Simulation summary

Crystal	System	Theory	Remark	EB(Cu 2p3/2) (EF = 0, calibrated to one experimental line) [eV]	Cu 2p3/2 core-level shift with respect to the substrate line [eV]
clean Cu(111)	surface Cu atom (bonded to 9 Cu, and to Nb of the adsorbate; level with the adsorbate-free surface's top heavy atom) beside intact adsorbed NbF5, adsorbate coverage of 1.14 per nm²	PBEsol ΔSCF on r2SCAN+rVV10 geometries	its lab check passed, but had no case like this	932.70	-0.11